DFT results

Crystal & Case & Functional & Relative energy of the S = 1 state with respect to the S = 0 state [kJ/mol] & Relative energy of the S = 2 state with respect to the S = 0 state [kJ/mol] \\
\hline
gaseous Fe(C5Me5)(C11H11) (C11H11 has SMILES Cc1ccc(C)[c-]2cccc12) & from the P21/c crystal, 4 f.u. per primitive cell & r2SCAN on an unrelaxed geometry taken from a crystal & 139 & 264 \\